DFT results

monoclinic ordered Sn0.5Si0.5HfO4 (Pm) by PBEsol => mean atomic volume 11.2 Å^3/atom